Calculated properties

Formula; Space group; expt.; Method; High-frequency dielectric constant ε_∞ (r2SCAN)
CsNb3O8; P21/m, No. 11; -; r2SCAN; 3.48
Sr2La2O5; Cmcm, No. 63; -; r2SCAN; 3.87
chalcopyrite ZnSiAs2; -; electronic permittivity = 10.475 (along c); r2SCAN; 10.97
KAgZrS3; P21/m, No. 11; -; r2SCAN; 5.91
cubic double perovskite Ba2HoTaO6; -; -; r2SCAN; 4.27
C2SO4F4; P21/c; -; r2SCAN; 2.06
zincospiroffite (Zn2Te3O8); -; -; r2SCAN; 4.06
KLaSi(CN2)4; P21212, No. 18; -; r2SCAN; 3.08
Cd8Te7Se; F-43m, No. 216; -; r2SCAN; 7.42
CdAlSbS; R3m; -; r2SCAN; 7.62
MgZn4Se5; P3m1; -; r2SCAN; 5.86
CaAl2Si2-type BaMg2As2; -; -; r2SCAN; 7.83
LiSbO2; C2/c, No. 15; -; r2SCAN; 3.93
ZrNbO4F; Cc, No. 9; -; r2SCAN; 4.52
InSbS4; I-4, No. 82; -; r2SCAN; 5.46
sulvanite-type Cu3TaSe4; P-43m, No. 215; -; r2SCAN; 6.57
BaCdO2; Pnma, No. 62; -; r2SCAN; 4.65
CuBe2GaS4; I-42m; -; r2SCAN; 5.99
Mg2HgZnS4; I-42m; -; r2SCAN; 5.08
weberite Sr2Sb2O7; -; -; r2SCAN; 3.69
CdSnAsP; Cc, No. 9; -; r2SCAN; 12.30
BaZnS2; Pnma, No. 62; -; r2SCAN; 5.29
SrSmAlO4; I4mm, No. 107; -; r2SCAN; 3.92
La3SbS6; Cmc21; -; r2SCAN; 6.99